Calculated properties

Ta₂MoN₃ (No. 187) / PBEsol / average volume per atom 10.4 Å³ per atom